## PtSrF6 in Fm-3m, +4.5% biaxial (001) strain at constant perpendicular cell length
LDA results
remark: doubtful
effective mass of electrons: 1.55 m0

## AlGa2B2N5 in R3m
PBEsol results
effective mass of electrons: 0.53 m0

## Ag2CaS2 in I41/amd
PBEsol results
effective mass of electrons: 0.19 m0

## PtS2 (platinum disulfide) in P63mc
SCAN results
effective mass of electrons: 0.33 m0

## Al4SiC4 in P63mc, -3% biaxial strain in the (0001) plane, other dimensions held
HSE06 results
effective mass of electrons: 0.33 m0

## HgTlSbBr6 in P312
LDA results
effective mass of electrons: 0.87 m0

## HfSn2SiO6 in R3
r²SCAN+rVV10 results
effective mass of electrons: 0.95 m0

## Sr3Bi2O8 in R-3m
PBEsol results
effective mass of electrons: 0.26 m0

## C8H16N2O8S2 in P-1, uniaxial [001] strain of -1.5%
HSE06+D3 results
remark: doubtful
effective mass of electrons: 3.77 m0

## GaInCdGeN4 in I-4, -3% strain along the [100] axis, no transverse cell relaxation
PBEsol results
effective mass of electrons: 0.10 m0

## TiHf2SiO8 in P2/m, under 3 GPa pressure
PBEsol results
remark: doubtful
effective mass of electrons: 1.21 m0

## In2Al3PAs4 in Imm2
PBEsol results
effective mass of electrons: 0.08 m0